Calculated properties

Compound	Symmetry	Functional	Result
Cs2Ag2TiTe4	C222, orthorhombic	r2SCAN+rVV10	electrons per atom (filled shells, Te 5s) 1.8; band centre from the valence band top (filled shells, Te 5s) -10.78 eV; electrons per atom (filled shells, Te 5p) 4.8; band centre from the valence band top (filled shells, Te 5p) -2.06 eV
Ti4PdAl	P4/mmm, tetragonal	r2SCAN meta-GGA	formation energy -0.4 eV/atom
ThPuH5	P4/mmm, tetragonal	r2SCAN meta-GGA	computed band gap with spin-orbit coupling 0.00 eV
PuB12	Fm-3m, cubic	r2SCAN meta-GGA	formation energy -0.3 eV/atom